{"formula": "Ruddlesden-Popper Sr2TiO4", "sg": "I4/mmm", "xc": "r2SCAN", "binding energy Eb of the Frohlich hole polaron [meV]": 276, "electron polaron binding energy (Fröhlich model) [meV]": 194}
{"formula": "Ag2MgSnS4", "sg": "I-4", "xc": "r2SCAN", "binding energy Eb of the Frohlich hole polaron [meV]": 35, "electron polaron binding energy (Fröhlich model) [meV]": 17}
{"formula": "moissanite-6H (silicon carbide)", "xc": "r2SCAN", "binding energy Eb of the Frohlich hole polaron [meV]": 72, "electron polaron binding energy (Fröhlich model) [meV]": 57}
{"formula": "ordered Mg0.5Cd0.5Se", "sg": "R3m", "xc": "r2SCAN", "binding energy Eb of the Frohlich hole polaron [meV]": 40, "electron polaron binding energy (Fröhlich model) [meV]": 18}
{"formula": "lithiowodginite (LiTa3O8)", "xc": "r2SCAN", "binding energy Eb of the Frohlich hole polaron [meV]": 303, "electron polaron binding energy (Fröhlich model) [meV]": 222}
{"formula": "Be2SnSiP4", "sg": "I-4", "xc": "r2SCAN", "binding energy Eb of the Frohlich hole polaron [meV]": 8, "electron polaron binding energy (Fröhlich model) [meV]": 8}
{"formula": "Y2HfS5", "sg": "Pnma", "xc": "r2SCAN", "binding energy Eb of the Frohlich hole polaron [meV]": 40, "electron polaron binding energy (Fröhlich model) [meV]": 43}
{"formula": "orthorhombic barium germanate", "xc": "r2SCAN", "binding energy Eb of the Frohlich hole polaron [meV]": 457, "electron polaron binding energy (Fröhlich model) [meV]": 122}
{"formula": "ordered Mg0.5Zn0.5O", "sg": "Pna2_1", "xc": "r2SCAN", "binding energy Eb of the Frohlich hole polaron [meV]": 266, "electron polaron binding energy (Fröhlich model) [meV]": 87}
{"formula": "ordered Ge0.125Si0.875", "sg": "P-43m", "xc": "r2SCAN", "binding energy Eb of the Frohlich hole polaron [meV]": 0.0, "electron polaron binding energy (Fröhlich model) [meV]": 0.0}
{"formula": "Li2HfF6 (lithium hexafluorohafnate)", "sg": "P-31m", "xc": "r2SCAN", "binding energy Eb of the Frohlich hole polaron [meV]": 716, "electron polaron binding energy (Fröhlich model) [meV]": 713}
{"formula": "half-Heusler ScNiSb", "sg": "F-43m", "xc": "r2SCAN", "binding energy Eb of the Frohlich hole polaron [meV]": 5, "electron polaron binding energy (Fröhlich model) [meV]": 8}
{"formula": "ZnIr2S4", "sg": "Fd-3m", "xc": "r2SCAN", "binding energy Eb of the Frohlich hole polaron [meV]": 6, "electron polaron binding energy (Fröhlich model) [meV]": 3}
{"formula": "ordered MgSe0.5S0.5", "sg": "R-3m", "xc": "r2SCAN", "binding energy Eb of the Frohlich hole polaron [meV]": 93, "electron polaron binding energy (Fröhlich model) [meV]": 56}
{"formula": "ordered Ge0.25Si0.75", "sg": "P-4m2", "xc": "r2SCAN", "binding energy Eb of the Frohlich hole polaron [meV]": 0.0, "electron polaron binding energy (Fröhlich model) [meV]": 0.0}
{"formula": "ordered Ga0.5Al0.5P", "sg": "R3m", "xc": "r2SCAN", "binding energy Eb of the Frohlich hole polaron [meV]": 16, "electron polaron binding energy (Fröhlich model) [meV]": 13}